compound & space group & functional & result & experimental value \\
\hline
CdSnSb$_{2}$ (cadmium tin antimonide) & I$\bar{4}$2d & DFT (PBEsol) & mass density 5.748 g/cm^3; mean nearest-neighbour distance 2.806 Å; cell parameter a 6.519 Å; lattice parameter c 12.90 Å; average nearest-neighbor distance around Cd (CN = 4) 2.798 Å & - \\
Ba$_{3}$Ca$_{3}$AsP$_{5}$ & R3 & hybrid DFT (HSE06) & mass density 3.589 g/cm^3; mean nearest-neighbour distance 2.717 Å; cell parameter a 8.097 Å; lattice parameter c 18.63 Å; average distance between each As atom and its closest neighbour 2.406 Å; average distance between each P atom and its closest neighbour 2.316 Å & - \\
intermetallic CaScMg$_{4}$Cu$_{4}$ & P$\bar{1}$ & DFT (PBEsol) & mass density 3.718 g/cm^3; mean nearest-neighbour distance 2.577 Å; cell parameter a 5.306 Å; length of lattice vector b 6.494 Å; lattice parameter c 6.496 Å; average nearest-neighbor distance around Ca (CN = 6) 2.927 Å & - \\
Ge2Bi3SbSe8 & Pm & r²SCAN+rVV10 & mass density 6.693 g/cm^3; mean nearest-neighbour distance 2.782 Å; cell parameter a 7.014 Å; length of lattice vector b 4.050 Å; lattice parameter c 13.53 Å; β (conventional cell) 100.0 deg & - \\
intermetallic Y$_{2}$Pt$_{10}$AlGa$_{3}$ & Amm2 & DFT (r2SCAN) & mass density 15.39 g/cm^3; mean nearest-neighbour distance 2.668 Å; cell parameter a 5.811 Å; length of lattice vector b 5.811 Å; lattice parameter c 15.11 Å; average nearest-neighbor distance around Al (CN = 12) 2.711 Å & - \\
intermetallic Cu$_{6}$Pd$_{2}$Sn$_{3}$ & C2/m & DFT (r2SCAN) & mass density 9.670 g/cm^3; mean nearest-neighbour distance 2.685 Å; cell parameter a 8.696 Å; length of lattice vector b 3.895 Å; lattice parameter c 9.972 Å; β (conventional cell) 104.9 deg & - \\
VMnS$_{4}$ (vanadium manganese sulfide) & P$\bar{1}$ & r²SCAN+rVV10 & mass density 3.626 g/cm^3; mean nearest-neighbour distance 2.346 Å; average nearest-neighbor distance around V (CN = 6) 2.365 Å & - \\
intermetallic CoNiAu$_{2}$Sn$_{8}$ & I4/mmm & DFT (r2SCAN) & mass density 9.033 g/cm^3; mean nearest-neighbour distance 2.743 Å; cell parameter a 6.363 Å; lattice parameter c 13.27 Å; average nearest-neighbor distance around Ni (CN = 8) 2.728 Å; average nearest-neighbor distance around Co (CN = 8) 2.716 Å & - \\
Mg$_{2}$ZnHgTe$_{4}$ (magnesium zinc mercury telluride) & Pm & DFT (PBEsol) & mass density 5.310 g/cm^3; mean nearest-neighbour distance 2.711 Å; cell parameter a 6.365 Å; length of lattice vector b 4.500 Å; lattice parameter c 9.006 Å; β (conventional cell) 90.05 deg & - \\
Ba$_{4}$FeCuO$_{4}$F$_{4}$ & Cmmm & DFT (r2SCAN) & mass density 5.892 g/cm^3; mean nearest-neighbour distance 2.363 Å; cell parameter a 5.564 Å; length of lattice vector b 14.74 Å; lattice parameter c 5.557 Å; average nearest-neighbor distance around Cu (CN = 4) 2.022 Å & - \\
CaY$_{2}$O$_{4}$ (calcium yttrium oxide) & Cmcm & DFT (r2SCAN) & mass density 4.734 g/cm^3; mean nearest-neighbour distance 2.253 Å; cell parameter a 3.302 Å; length of lattice vector b 11.00 Å; lattice parameter c 10.89 Å; average nearest-neighbor distance around Y (CN = 6) 2.289 Å & - \\
HfTi$_{3}$N$_{4}$Se$_{2}$ & Cm & DFT (r2SCAN) & mass density 6.628 g/cm^3; mean nearest-neighbour distance 2.163 Å; cell parameter a 14.18 Å; length of lattice vector b 3.478 Å; lattice parameter c 5.997 Å; β (conventional cell) 114.8 deg & - \\
Sc4Nb4Bi3As & Amm2 & DFT (r2SCAN) & mass density 8.120 g/cm^3; mean nearest-neighbour distance 2.879 Å; cell parameter a 5.791 Å; length of lattice vector b 5.792 Å; lattice parameter c 15.28 Å; average nearest-neighbor distance around Bi (CN = 9) 2.965 Å & - \\
Gd3Ag3Si2Ge & P-62m & DFT (PBEsol) & mass density 8.556 g/cm^3; mean nearest-neighbour distance 2.762 Å; cell parameter a 7.009 Å; lattice parameter c 4.216 Å; average nearest-neighbor distance around Si (CN = 9) 2.871 Å; average nearest-neighbor distance around Ge (CN = 9) 2.817 Å & - \\
ZrSe2 & C2/m & DFT (PBEsol) & mass density 6.660 g/cm^3; mean nearest-neighbour distance 2.703 Å; cell parameter a 10.26 Å; length of lattice vector b 3.604 Å; lattice parameter c 7.785 Å; β (conventional cell) 120.3 deg & ZrSe2 (P-3m1): density 5.47 g/cm³ \\
intermetallic TaTi$_{4}$Nb$_{4}$ & Fmm2 & DFT (r2SCAN) & mass density 7.809 g/cm^3; mean nearest-neighbour distance 2.772 Å; cell parameter a 4.621 Å; length of lattice vector b 14.00 Å; lattice parameter c 9.785 Å; average nearest-neighbor distance around Ta (CN = 8) 2.827 Å & - \\
Zr8Cu2FeNi & P422 & DFT (r2SCAN) & mass density 7.207 g/cm^3; mean nearest-neighbour distance 2.709 Å; cell parameter a 6.505 Å; lattice parameter c 5.290 Å; average nearest-neighbor distance around Ni (CN = 10) 2.765 Å; average nearest-neighbor distance around Fe (CN = 10) 2.722 Å & - \\
AlGa2B3N6 & P31m & DFT (PBEsol) & mass density 4.644 g/cm^3; mean nearest-neighbour distance 1.648 Å; cell parameter a 4.958 Å; lattice parameter c 4.752 Å; average nearest-neighbor distance around Al (CN = 4) 1.824 Å; average nearest-neighbor distance around Ga (CN = 4) 1.873 Å & - \\
intermetallic MnFeIr$_{4}$Ga$_{8}$ & C2/m & DFT (PBEsol) & mass density 11.57 g/cm^3; mean nearest-neighbour distance 2.512 Å; cell parameter a 13.64 Å; length of lattice vector b 4.214 Å; lattice parameter c 7.300 Å; β (conventional cell) 100.5 deg & - \\
Ca3Sn5 & Cmcm & DFT (r2SCAN) & mass density 5.236 g/cm^3; mean nearest-neighbour distance 3.110 Å; cell parameter a 10.32 Å; length of lattice vector b 8.315 Å; lattice parameter c 10.55 Å; average nearest-neighbor distance around Ca (CN = 9) 3.391 Å & - \\
Cs$_{4}$Mg$_{2}$Pb$_{2}$As$_{3}$P & Fmm2 & DFT (r2SCAN) & mass density 5.001 g/cm^3; mean nearest-neighbour distance 3.149 Å; cell parameter a 9.911 Å; length of lattice vector b 10.27 Å; lattice parameter c 16.32 Å; average nearest-neighbor distance around P (CN = 4) 2.795 Å & - \\
Sr$_{3}$CaY$_{2}$O$_{6}$ (strontium calcium yttrium oxide) & Cm & DFT (r2SCAN) & mass density 5.228 g/cm^3; mean nearest-neighbour distance 2.413 Å; cell parameter a 18.38 Å; length of lattice vector b 3.487 Å; lattice parameter c 6.053 Å; β (conventional cell) 109.2 deg & - \\
Zr$_{3}$Hf$_{2}$TiGeSi$_{2}$ & Amm2 & DFT (r2SCAN) & mass density 7.882 g/cm^3; mean nearest-neighbour distance 2.718 Å; cell parameter a 3.739 Å; length of lattice vector b 12.61 Å; lattice parameter c 7.216 Å; average nearest-neighbor distance around Ti (CN = 12) 2.982 Å & - \\
W6S8Te3Se & Cm & rev-vdW-DF2 & mass density 8.199 g/cm^3; mean nearest-neighbour distance 2.496 Å; cell parameter a 40.41 Å; length of lattice vector b 3.264 Å; lattice parameter c 5.646 Å; β (conventional cell) 97.76 deg & - \\